DFT results

## InBi₃S₆ [R3m]
PET-MAD-S 1.6+D3(BJ) (machine-learned potential) results
volume per atom: 24.9 Å3/atom